Calculated properties

When triclinic PtGaF6 in P-1 is calculated with r2SCAN shifted to the HSE06 gap, the refractive index at 589 nm (at 50° from a) is 1.69, the refractive index at 589 nm (at 36° from b) is 1.71 and the refractive index at 589 nm (at 55° from c) is 1.74. When monoclinic C12H13NO3 in P2_1 is calculated with r2SCAN+rVV10 shifted to the HSE06 gap, the refractive index at 589 nm (at 24° from a) is 1.60, the refractive index at 589 nm (along b) is 1.77 and the refractive index at 589 nm (at 14° from c) is 1.87. When tetragonal FrK2Ga9 in I-4m2 is calculated with r2SCAN shifted to the HSE06 gap, the refractive index at 589 nm (across c) is 4.11 and the refractive index at 589 nm (along c) is 6.00. When trigonal BaMg2CrH8 in P-3m1 is calculated with r2SCAN shifted to the HSE06 gap, the refractive index at 589 nm (across c) is 0.96 and the refractive index at 589 nm (along c) is 2.15. When orthorhombic Rb2BePo2 in Ibam is calculated with r2SCAN shifted to the HSE06 gap + SOC, the refractive index at 589 nm (along a) is 2.59, the refractive index at 589 nm (along b) is 2.65 and the refractive index at 589 nm (along c) is 2.76. We ran r2SCAN+rVV10 shifted to the HSE06 gap on rhombohedral Pb2PoI2 in R-3m and found that its refractive index at 589 nm (across c) is 4.24 and its refractive index at 589 nm (along c) is 3.88. When Na2LiSrBr5 in Cmc21 is calculated with r2SCAN+rVV10 shifted to the HSE06 gap, the refractive index at 589 nm (along a) is 1.75, the refractive index at 589 nm (along b) is 1.74 and the refractive index at 589 nm (along c) is 1.74. When monoclinic Ca3Cu2Ni(PO4)4 in P2_1 is calculated with r2SCAN+U shifted to the HSE06 gap, the refractive index at 589 nm (at 15° from a) is 1.65, the refractive index at 589 nm (along b) is 1.71 and the refractive index at 589 nm (at 20° from c) is 1.73.